Task: estimate the HSE06 result for Al$_{3}$CuP$_{2}$Se$_{2}$ [P$\bar{4}$m2, tetragonal].
Answer: valence band complexity factor N$_{v}$*K* from HSE06 1.3, hole mass m$_{h}$ along the lowest-mass direction with the HSE06 hybrid functional 0.89 m_e, HSE06-calculated hole mass m$_{h}$ along the highest-mass direction 1.84 m_e, minimum same-k energy spacing between the topmost valence band and the next near the valence band maximum in HSE06 0.04 eV, assured hole Fermi surface complexity factor (HSE06) 1.3 and assured hole DOS mass m$_{dh}$ calculated with the HSE06 hybrid functional 1.30 m_e

Q: What does HSE06 give for Ag2HgSnSe2S2 [C2]?
A: The valence band complexity factor N$_{v}$*K* from HSE06 is 0.9, the hole mass m$_{h}$ along the lowest-mass direction with the HSE06 hybrid functional is 0.80 m_e, the HSE06-calculated hole mass m$_{h}$ along the highest-mass direction is 0.93 m_e, the minimum same-k energy spacing between the topmost valence band and the next near the valence band maximum in HSE06 is 0.05 eV, the assured hole Fermi surface complexity factor (HSE06) is 0.9 and the assured hole DOS mass m$_{dh}$ calculated with the HSE06 hybrid functional is 0.81 m_e.

Task: estimate the HSE06 result for AgZnGaS$_{3}$ (silver zinc gallium sulfide) [Cm, monoclinic].
Answer: valence band complexity factor N$_{v}$*K* from HSE06 3.5, hole mass m$_{h}$ along the lowest-mass direction with the HSE06 hybrid functional 0.39 m_e, HSE06-calculated hole mass m$_{h}$ along the highest-mass direction 10.82 m_e, minimum same-k energy spacing between the topmost valence band and the next near the valence band maximum in HSE06 0.52 eV, assured hole Fermi surface complexity factor (HSE06) 3.0 and assured hole DOS mass m$_{dh}$ calculated with the HSE06 hybrid functional 2.00 m_e

Task: estimate the HSE06 result for PbTi3O7 [P21/m].
Answer: valence band complexity factor N$_{v}$*K* from HSE06 3.6, hole mass m$_{h}$ along the lowest-mass direction with the HSE06 hybrid functional 1.00 m_e, minimum same-k energy spacing between the topmost valence band and the next near the valence band maximum in HSE06 0.00 eV, assured hole Fermi surface complexity factor (HSE06) 3.6, assured hole DOS mass m$_{dh}$ calculated with the HSE06 hybrid functional 4.46 m_e and N$_{v}$*K* (electrons, HSE06) 2.9

Q: What does HSE06 give for CuAlTe2 [I-42d]?
A: The valence band complexity factor N$_{v}$*K* from HSE06 is 1.1, the hole mass m$_{h}$ along the lowest-mass direction with the HSE06 hybrid functional is 0.45 m_e, the HSE06-calculated hole mass m$_{h}$ along the highest-mass direction is 0.53 m_e, the minimum same-k energy spacing between the topmost valence band and the next near the valence band maximum in HSE06 is 0.01 eV, the assured hole Fermi surface complexity factor (HSE06) is 1.1 and the assured hole DOS mass m$_{dh}$ calculated with the HSE06 hybrid functional is 0.54 m_e.

Q: What does HSE06 give for Al$_{3}$AgAs$_{2}$Te$_{2}$ [P$\bar{4}$m2, tetragonal]?
A: The valence band complexity factor N$_{v}$*K* from HSE06 is 2.3, the hole mass m$_{h}$ along the lowest-mass direction with the HSE06 hybrid functional is 0.47 m_e, the HSE06-calculated hole mass m$_{h}$ along the highest-mass direction is 3.44 m_e, the minimum same-k energy spacing between the topmost valence band and the next near the valence band maximum in HSE06 is 0.13 eV, the assured hole Fermi surface complexity factor (HSE06) is 0.8 and the assured hole DOS mass m$_{dh}$ calculated with the HSE06 hybrid functional is 0.54 m_e.

Q: What does HSE06 give for Ga$_{3}$CuP$_{2}$Se$_{2}$ [P$\bar{4}$m2, tetragonal]?
A: The valence band complexity factor N$_{v}$*K* from HSE06 is 1.0, the hole mass m$_{h}$ along the lowest-mass direction with the HSE06 hybrid functional is 0.56 m_e, the HSE06-calculated hole mass m$_{h}$ along the highest-mass direction is 0.88 m_e, the minimum same-k energy spacing between the topmost valence band and the next near the valence band maximum in HSE06 is 0.06 eV, the assured hole Fermi surface complexity factor (HSE06) is 1.0 and the assured hole DOS mass m$_{dh}$ calculated with the HSE06 hybrid functional is 0.64 m_e.

Task: estimate the HSE06 result for HgAl2Te4 [I-4].
Answer: valence band complexity factor N$_{v}$*K* from HSE06 0.7, hole mass m$_{h}$ along the lowest-mass direction with the HSE06 hybrid functional 0.52 m_e, HSE06-calculated hole mass m$_{h}$ along the highest-mass direction 0.74 m_e, minimum same-k energy spacing between the topmost valence band and the next near the valence band maximum in HSE06 0.08 eV, assured hole Fermi surface complexity factor (HSE06) 0.7 and assured hole DOS mass m$_{dh}$ calculated with the HSE06 hybrid functional 0.48 m_e